DFT results

We ran PBEsol ΔSCF on r2SCAN geometries on an O atom (bonded to 2 Hf at 2.05 to 2.12 Å and 2 Ta at 2.27 to 2.49 Å; 1.8 Å into the monoclinic HfO2(001) from the electrode's outer plane) in a stack of monoclinic HfO2(001) between TaN(001) electrodes (remark: atoms' shifts narrowly missed their lab check; one small model of the interface; the stack has a lower, rebuilt form; the oxide's binding energies are probably too high) and found that its core-level O 1s binding energy (from the Fermi level, calibrated to one measured line) is 531.51 eV.

We ran r2SCAN ΔSCF on r2SCAN+rVV10 geometries on a C atom (in C4H9AlO; bonded to 3 H and Al) of the adsorbed product of the step O-AlMe(OiPr)* + H → O-AlMe(OCMe2)* + H2 (earlier: AlMe2(OiPr) monomer binds at O-H and loses Me as CH4) on low-cristobalite SiO<sub>2</sub> (101) facet terminated by single silanols at 4.9/nm² (θ = 0.61 nm⁻²) (remark: its lab check passed, but had no case like this; the product may have lower forms) and found that its core-level C 1s binding energy (from the vacuum level of the adsorbate-free surface, calibrated to one measured line) is 289.00 eV.

We ran CCSD(T)//ωB97X-D3(BJ) on the gas-phase ion-pair dissociation e⁻ + InBrI → InBr⁺ + I⁻ + e⁻ (remark: not checked against measurements) and found that its thermochemical threshold energy at 0 K is 7.11 eV.

We ran HSE06 ΔSCF on an O atom (bonded to 1 Si at 1.70 Å, 1 Zr at 2.06 Å and 1 Hf at 2.20 Å; 2.2 Å from the defect's centre; 0.1 Å into the amorphous SiO2 from the interface) at an O vacancy (charge -2; 0.3 Å into the orthorhombic Hf0.5Zr0.5O2 from the interface) in a stack of orthorhombic Hf0.5Zr0.5O2(100) on amorphous SiO2 (remark: atoms' shifts narrowly missed their lab check; one small model of the interface; the alloy is an ordered stand-in) and found that its core-level O 1s binding-energy shift (relative to the same atom without the defect) is -1.36 eV.

We ran CCSD(T)//PBE0-D3(BJ) on the gas-phase reaction Ge(OMe)4 + H2S → Ge(OMe)3(SH) + MeOH (remark: not checked against measurements; the barrier from the reactants' complex may be much higher) and found that its activation enthalpy at 298 K (one step, from separated reactants) is 78.4 kJ/mol.

We ran DLPNO-CCSD(T)/CBS//B3LYP-D4 plus ωB97M-V/SMD solvation with no outer waters on the ligand-exchange equilibrium [Sb(OH)<sub>3</sub>] + C<sub>2</sub>H<sub>2</sub>O<sub>4</sub> ⇌ [Sb(C<sub>2</sub>O<sub>4</sub>)(OH)(H<sub>2</sub>O)] + H<sub>2</sub>O in water (ligand, in any protonation state: oxalate) (remark: not checked against measurements, and ωB97M-V/SMD's mean absolute error on binding constants is 8.1 log units) and found that its log10 of the equilibrium constant at 25 °C is 4.6.

We ran r2SCAN with semicore states on an In atom (bonded to 5 O at 2.04 to 2.20 Å) in amorphous InGaZnO4 of low density (5.24 g/cm³) (defect-free, quenched sample 7) (remark: such values missed their lab check, which had only other elements; a learned potential made the glass; the sign means little, as η is near 1) and found that its quadrupole coupling C_Q of ¹¹⁵In is 223 MHz.

When the gas-phase reaction MgCl → Mg + Cl is calculated with PBE0-D3(BJ), the Mg-Cl distance to the leaving ligand in the reactant is 2.211 Å, the total Wiberg-Mayer bond order to the leaving ligand is 0.33, the relaxed force constant of the bond that breaks is 173 N/m, the Bader charge on the leaving ligand in the reactant is -0.87 e and the electronic dissociation energy to unrelaxed fragments is 325 kJ/mol.

We ran r2SCAN+rVV10//rev-vdW-DF2 on MoH2Cp2 adsorbed on Si-terminated hexagonal MoSi2(10-11) (remark: the same calculation in rev-vdW-DF2 missed its lab check on binding energies) and found that its harmonic free energy of adsorption at 10 Pa (200 °C) is -0.02 eV, its harmonic free energy of adsorption at 10 Pa (300 °C) is 0.25 eV and its harmonic free energy of adsorption at 10 Pa (400 °C) is 0.51 eV.

When a Ga atom (bonded to 4 O at 1.84 to 1.90 Å) in amorphous phase of In-Ga-Zn-O with 1:1:4 cation stoichiometry (pristine structure from quench run 1) is calculated with r2SCAN meta-GGA (remark: such values missed their lab check; a learned potential made the glass), the quadrupole coupling C_Q of ⁷¹Ga is 32.8 MHz and the field-gradient asymmetry η is 0.10.

We ran DFT (PBEsol) on polar orthorhombic (Pca21) HfO2 with Si on 6.25% of the cation sites, with the dopants filling adjacent cation planes in turn, normal to the polar phase's c axis (stress-free, Hf30Si2O64 cell, single domain, axis 1 the long one and 3 along the polarization as counted from fluorite) (remark: not checked against measurements) and found that its piezoelectric constant e33 is -1.29 C/m², its piezoelectric constant e31 is -1.98 C/m², its piezoelectric constant e32 is -1.28 C/m², its piezoelectric constant e15 is -0.34 C/m² and its piezoelectric constant e24 is 0.59 C/m².

We ran LC-ωPBE-D3(BJ)/SMD//B3LYP-D4 on the aqueous cleavage of the Si-O bond of Si(C2H5)(OH)2-OSiH3 (a cluster model of a low-k film or a silane's monolayer) by acid hydrolysis with H3O⁺ (3 further explicit waters, etchant at 1 mol/L, associative path) (remark: this method missed its lab check; the change with temperature is unreliable; probably too high, as the hydronium must stay beside the bond) and found that its log10 of the Eyring rate per bond in s⁻¹ (80 °C, 1 mol/L of etchant) is -2.5 and its log10 of the Eyring rate per bond in s⁻¹ (160 °C, 1 mol/L of etchant) is -1.5.

We ran ωB97M-V/SMD//B3LYP-D4 on the rupture of the Sn–N bond of Sn(OH)<sub>3</sub>-NHSn(OH)<sub>3</sub> (a molecular model of the oxidised surface of tin nitride) by the HF<sub>2</sub>⁻ anion in water (3 added explicit waters, c(etchant) = 1 mol/L, via initial addition of the new group to the metal) (remark: this method missed its lab check; includes the metal's uptake of water; the metal may hold too few waters; forms with a further bridge, which can be much lower, were left out) and found that its Gibbs energy of the product complex relative to the separated reactants (25 °C) is -132.6 kJ/mol.

We ran LAK ΔSCF on r2SCAN geometries on an O atom (neighbours Zn at 1.91 Å (which has 4 O), In at 2.07 Å (5 O), In at 2.18 Å (6 O); 2.35 Å from the defect) at an O vacancy holding one H (charge +1; as H on metal; the missing O was bonded to 2 In, 1 Ga and 1 Zn; nearest metals In at 2.0 Å, In at 2.2 Å, Zn at 2.5 Å, Ga at 2.8 Å and Zn at 3.6 Å) in amorphous phase of In-Ga-Zn-O with 5:1:3 cation stoichiometry (remark: not checked against measurements; a learned potential made the glass; the structure isn't a minimum in HSE06; without the cell's charged background, about 0.2 eV higher per unit of positive charge) and found that its core-level O 1s binding-energy shift (relative to its element's mean in the defect-free film) is -0.43 eV.

We ran non-spin-polarized r2SCAN+rVV10//rev-vdW-DF2 on the reaction ring-C6* → chain-C6* on δ-Ni2Si(100) (chain-C6: a chain of bare carbon atoms, ring-C6: a ring of bare carbon atoms) (remark: the same calculation in rev-vdW-DF2 missed its lab check; these minima needn't be the lowest) and found that its forward barrier from the local minimum just before the transition state is 0.261 eV and its reverse barrier from the local minimum just after the transition state is 0.827 eV.

When an O dopant on a C site paired with a B dopant on a C site (O<sub>C</sub>–B<sub>C</sub>) in 4H-silicon carbide (most favourable atomic arrangement for each defect charge) is calculated with HSE06 hybrid DFT (remark: not checked against measurements), the change in formation energy at a hydrostatic volume change of -1.5% (charge 0) is 136 meV, the change in formation energy at a hydrostatic volume change of +1.5% (charge 0) is -137 meV, the change in formation energy at +2% biaxial strain in the (001) plane (charge 0) is -480 meV, the change in formation energy at -1% strain under uniaxial stress along [100] in the most favourable orientation (charge 0) is 6 meV and the change in formation energy at +1% strain under uniaxial stress along [100] in the most favourable orientation (charge 0) is -138 meV.

We ran ωB97M-V//r2SCAN+rVV10 on an inhibitor layer of benzenethiol (bound by PhSH + OH* → C6H5S* + H2O) on amorphous Al<sub>2</sub>O<sub>3</sub> surface with an OH density of 7.2 nm⁻² (lateral cell area: 1.11 nm²) (remark: r2SCAN+rVV10 missed its lab check on layers' densities and losses; one patch of a glass that a learned potential made; the full layer is unfavourable at 200 °C and 100 Pa; the slab has a lower form) and found that its reaction energy per added molecule (from 1.8 to 2.7 per nm²) is 0.21 eV and its reaction energy per added molecule (from 2.7 to 3.6 per nm²) is 0.31 eV.

We ran r2SCAN meta-GGA on fluorine substituting for oxygen in amorphous indium zinc oxide with In:Zn = 2:1 (in place of an O atom that was bonded to four In atoms at 2.10, 2.18, 2.26 and 2.26 Å) (remark: a learned potential made the glass; not checked against measurements; one site in one model) and found that its reaction energy of filling the O vacancy (negative if favourable) (from ½F2, charge 0 when empty and +1 when filled, Fermi level at the conduction band minimum) is -5.31 eV and its reaction energy of filling the O vacancy (negative if favourable) (from ½F2, charge +2 when empty and +1 when filled, Fermi level at the conduction band minimum) is -4.11 eV.

We ran RPBE//rev-vdW-DF2 on the reaction CH3C(CH2)C(CH2)CH2* + O* → CH3C(CH)C(CH2)CH2* + OH* on Ru(10-15) and found that its activation barrier from the separately adsorbed reactants is 1.88 eV.

When the aqueous conversion of [Zn(HS)(H2O)4]⁺ (distorted trigonal bipyramidal, singlet) to [Zn(HS)(H2O)5]⁺ (octahedral, singlet) (balanced by liquid water; ligand, in any protonation state: sulfide) is calculated with ωB97M-V/SMD//B3LYP-D4 with no outer waters (remark: not checked against measurements), the standard Gibbs energy change at 25 °C is 10.0 kJ/mol.

We ran r2SCAN-D4//ωB97X-D3(BJ) on the reaction GeBr<sub>3</sub>I(g) + e⁻ → GeBr<sub>2</sub>I⁻(g) + Br(g) (remark: not checked against measurements) and found that its thermochemical threshold energy at 0 K is -0.75 eV.

We ran ωB97M(2)//PBE0-D3(BJ) on the gas-phase reaction [Ca(OH)2]2 → 2 Ca(OH)2 (remark: not checked against measurements) and found that its dissociation enthalpy at 298 K is 258.0 kJ/mol.

We ran DFT-LDA on Ce-doped antipolar orthorhombic Pbca Hf<sub>0.5</sub>Zr<sub>0.5</sub>O<sub>2</sub> with 6.25% of the cation sites occupied by Ce (+3% biaxial strain relative to the polar phase's (111) plane, lowest-energy orientation for this phase, one Hf<sub>15</sub>Zr<sub>15</sub>Ce<sub>2</sub>O<sub>64</sub> SQS cell) (remark: not checked against measurements) and found that its energy relative to the polar Pca21 film is -5.3 meV per formula unit.

When t-phase ZrO<sub>2</sub> (space group P42/nmc) with 6.25 cation% Ti (+3% biaxial strain relative to the polar phase's (111) plane, lowest-energy orientation for this phase, one Zr<sub>30</sub>Ti<sub>2</sub>O<sub>64</sub> SQS cell) is calculated with r2SCAN meta-GGA (remark: not checked against measurements; the tetragonal cell is distorted, and is tetragonal only on average), the mean optical permittivity is 5.04.

When ordered Ga-for-C substitution (1 per 16 C sites) in carbon (C) (Fd-3m) (C<sub>15</sub>Ga (F-43m), uncharged cell, pure shear stress on (111) along [11-2], other stresses zero) is calculated with r2SCAN meta-GGA, the volume change (at 21% shear strain) is 0.9 %, the volume change (at 22.8% shear strain) is 1.2 %, the volume change (at 23.6% shear strain) is 1.4 % and the volume change (at 24.1% shear strain) is 1.9 %.

When vanadium on W's site in free-standing monolayer WSe2 (2H) under 2% biaxial compression is calculated with HSE06 hybrid DFT (remark: a hybrid suits the metal reservoir poorly; a lower bound, as the guest's own compounds aren't counted; not checked against measurements), the formation energy when neutral (W-rich, with V from bcc V) is -0.20 eV and the formation energy when neutral (Se-rich, with V from bcc V) is -2.10 eV.

When the gas-phase reaction MoCp2H2 + NH3 → MoCpH2(NH2) + CpH is calculated with ωB97M-V//PBE0-D3(BJ) (remark: not checked against measurements; a ground state's spin is unsure), the reaction enthalpy at 298 K is 217.3 kJ/mol, the Gibbs energy of reaction at 298 K and 1 bar is 198 kJ/mol, the Gibbs energy of reaction at 500 K and 1 bar is 185 kJ/mol and the Gibbs energy of reaction at 700 K and 1 bar is 171 kJ/mol.

When a surface Hf atom (bonded to 6 O, and to O of the adsorbate; 1.8 Å below the adsorbate-free surface's top heavy atom; one of 2 alike) beside reacted CF3COOH (split into C2F3O2 (on Hf) and H (on O)) on hydroxylated m-HfO<sub>2</sub>(-111) slab with 2.3 singly coordinated and 2.3 bridge-bonded OH groups per nm² of surface (θ = 0.76 nm⁻²) is calculated with r2SCAN ΔSCF on r2SCAN+rVV10 geometries (remark: its lab check passed, but had no case like this; its calibration, in a metal, may not carry over; other products may be lower; less sure for a transition metal in a compound), the core-level Hf 4f7/2 binding energy (from the vacuum level of the adsorbate-free surface, calibrated to one measured line) is 21.48 eV.

When an As dopant on a Si site (As<sub>Si</sub>) in beta-silicon nitride (P6<sub>3</sub>/m) (+1 charge state, 1 × 10²⁰ defects per cm³, at 300 K within the relaxation time approximation, excluding scattering by free carriers) is calculated with HSE06 (partly with r2SCAN force constants) + T-matrix and Boltzmann transport (remark: the same calculation in r2SCAN missed its lab check on dopants that give free carriers; the defect's scattering is probably a little low; this method makes the pure crystal's conductivity far too high), the phonon frequency (below which 50% of the heat is carried) is 3.6 THz and the phonon mean free path (below which 50% of the heat is carried) is 360 nm.

We ran ωB97M-V/SMD//B3LYP-D4 on the aqueous cleavage of the Ti-N bond of Ti(OOH)(OH)2-NHTi(OH)3 (a cluster model of titanium nitride in peroxide) by F⁻ (3 added explicit waters, c(etchant) = 1 mol/L, via initial addition of the new group to the metal) (remark: this method missed its lab check; the change with temperature is unreliable; the metal has fewer neighbors than in many solids, so may react far more easily than its film; the metal may hold too few waters; ωB97M-V's barriers on metals are below measured ones; forms with a further bridge, which can be much lower, were left out) and found that its Gibbs energy barrier at 80 °C (largest rise from the reactants or any minimum reached first) is 47.6 kJ/mol and its log10 of the Eyring rate per bond in s⁻¹ (80 °C, 1 mol/L of etchant) is 5.8.

When a Ga atom (neighbours O at 1.87, 1.87 and 1.92 Å; H at 1.56 Å; nearest metal Ga at 2.85 Å; 1.56 Å from the defect) at an O vacancy holding one H (charge -1; as H on metal; the missing O was bonded to 3 Ga; nearest metals Ga at 1.5 Å, Ga at 1.7 Å, Ga at 2.2 Å, Ga at 2.9 Å and Ga at 3.4 Å) in Ga<sub>2</sub>O<sub>3</sub> in the amorphous state is calculated with LAK on r2SCAN geometries (remark: such values missed their lab check; a learned potential made the glass; metals trap two of the electrons, and in HSE06 such forms are almost never as stable as charge +1; includes a lasting rearrangement of the glass), the quadrupole coupling C_Q of ⁷¹Ga is -22.2 MHz and the field-gradient asymmetry η is 0.49.

When the reaction N-H* + GaMe3 → N-GaMe2* + CH4 (first ligand exchange) on Si(100)-(2×1), with one NH2 and one H on each dimer, and every NH2 on the same side of the row (1.18 nm² cell) is calculated with transition-state theory on HSE06-D3(BJ)//r2SCAN+rVV10 with a ωB97M-V cluster correction (remark: r2SCAN+rVV10 missed its lab check on barriers), the log10 of the rate constant of crossing the barrier in s⁻¹ (from the adsorbed state, 300 °C) is 2.4 and the log10 of the rate constant of crossing the barrier in s⁻¹ (from the adsorbed state, 400 °C) is 4.2.